Simulation summary

r2SCAN+rVV10 gives monolayer NbOClI (NbOI2 type, ordered Cl/I bridges, metals paired across the chlorine bridges) (whole-layer polarization reversal at constant lattice, s the path length counting all atoms) (remark: not checked against measurements) a metal off-centering along the M–O chain direction at s = 0.04 Å of 0.10 Å, a metal off-centering along the M–O chain direction at s = 0.07 Å of 0.08 Å, a metal off-centering along the M–O chain direction at s = 0.12 Å of 0.05 Å, a metal off-centering along the M–O chain direction at s = 0.17 Å of 0.02 Å and a metal off-centering along the M–O chain direction at s = 0.22 Å of 0.00 Å.